{"formula": "dissociative attachment process e + TaH2F3 → H + TaHF3⁻ in the gas phase", "xc": "r2SCAN-D4//ωB97X-D3(BJ)", "remark": "not checked against measurements", "thermochemical threshold energy at 0 K [eV]": 1.82}
{"formula": "PdCl(g) + e⁻ → Pd⁻(g) + Cl(g)", "xc": "CCSD(T)//ωB97X-D3(BJ)", "remark": "not checked against measurements", "thermochemical threshold energy at 0 K [eV]": 2.31}
{"formula": "gas-phase ion-pair formation e⁻ + GaMe2(nPr) → GaMe2⁺ + nPr⁻ + e⁻", "xc": "CCSD(T)//ωB97X-D3(BJ)", "remark": "not checked against measurements", "thermochemical threshold energy at 0 K [eV]": 9.11}
{"formula": "the gas-phase dissociative ionization e⁻ + AsCl2(OEt) → AsCl(OEt)⁺ + Cl + 2 e⁻", "xc": "r2SCAN-D4//ωB97X-D3(BJ)", "remark": "not checked against measurements", "thermochemical threshold energy at 0 K [eV]": 11.03}
{"formula": "the gas-phase ion-pair formation e⁻ + TiH(NHMe)3 → Ti(NHMe)3⁺ + H⁻ + e⁻", "xc": "B2GP-PLYP-D3(BJ)//ωB97X-D3(BJ)", "remark": "not checked against measurements", "thermochemical threshold energy at 0 K [eV]": 7.90}
{"formula": "gas-phase dissociative electron attachment e⁻ + TaEtCl2 → TaEtCl + Cl⁻", "xc": "r2SCAN-D4//ωB97X-D3(BJ)", "remark": "not checked against measurements; a ground state's spin is unsure", "thermochemical threshold energy at 0 K [eV]": 1.29}
{"formula": "gas-phase ion-pair formation e⁻ + IMe → C5H7N2⁺ (SMILES [CH2]n1[c-][n+](C)cc1) + H⁻ + e⁻", "case": "parent molecule: 1,3-dimethylimidazol-2-ylidene", "xc": "ωB97M-V//ωB97X-D3(BJ)", "remark": "not checked against measurements", "thermochemical threshold energy at 0 K [eV]": 10.00}
{"formula": "electron-impact cracking of SiHCl2Br gas to SiHClBr⁺ + Cl + 2e⁻", "xc": "CCSD(T)//ωB97X-D3(BJ)", "remark": "not checked against measurements", "thermochemical threshold energy at 0 K [eV]": 12.36}
{"formula": "the gas-phase dissociative ionization e⁻ + SnMeBr3 → SnBr3⁺ + CH3 + 2 e⁻", "xc": "ωB97M-V//ωB97X-D3(BJ)", "remark": "not checked against measurements", "thermochemical threshold energy at 0 K [eV]": 11.05}
{"formula": "the gas-phase dissociative ionization e⁻ + InMe(NMe2) → InMe + NMe2⁺ + 2 e⁻", "xc": "PBE0-D3(BJ)//ωB97X-D3(BJ)", "remark": "not checked against measurements; a ground state's spin is unsure; the ion is taken intact, though it has a lower isomer", "thermochemical threshold energy at 0 K [eV]": 9.71}
{"formula": "gas-phase dissociative ionization e⁻ + Mo(iPr)Cl5 → Mo(iPr)Cl4⁺ (rearranged) + Cl + 2 e⁻", "xc": "PBE0-D3(BJ)//ωB97X-D3(BJ)", "remark": "not checked against measurements", "thermochemical threshold energy at 0 K [eV]": 8.97}
{"formula": "the gas-phase dissociative electron attachment e⁻ + IF4 → IF3 + F⁻", "xc": "PBE0-D3(BJ)//ωB97X-D3(BJ)", "remark": "not checked against measurements", "thermochemical threshold energy at 0 K [eV]": -1.28}